Calculated properties

Cd₃HgSTe₂Se (Cm), neutral selenium-site vacancy (V_Se), 32-atom cell, from the pure elements | rev-vdW-DF2 (remark: doubtful: it includes the strain energy of another functional's geometry) | defect formation enthalpy ΔH_f 1.57 eV
HgFeAl₄S₈ (F4̄3m), neutral sulfur-site vacancy (V_S) (next to 3 Al and 1 Fe), 28-atom cell | DFT (PBEsol) (remark: doubtful) | density of electronic states g(E) within roughly 0.4 eV on either side of the Fermi level 0.262 states/eV per atom
SiSe2 (I-42d), (110) surface, 6.3 Å film | HSE06@PBE | conduction band minimum below the vacuum level 4.02 eV
ZrNbCN (R3m) | SevenNet-0 (machine-learned potential) | V/N 11.9 Å3/atom
schafarzikite-type ZnSb₂O₄, neutral lithium interstitial (Liᵢ), 28-atom cell, from the pure elements | DFT (PBE) | defect formation enthalpy ΔH_f 0.11 eV
HfZr₃O₈ (I4̄2m), neutral native zirconium interstitial (Zrᵢ), 24-atom cell | DFT (PBE) | calculated max. energy gap near E_F 2.369 eV | calculated gap between the highest occupied and lowest unoccupied levels 0.658 eV
Y2ScAlN4 (R3m), (11-20) surface, 6.5 Å film | DFT (PBEsol) | conduction band minimum below the vacuum level 2.00 eV
4H-GaSe, isolated sheet, 1 layer | rev-vdW-DF2 | m_h* (harmonic average over directions) 2.833 mₑ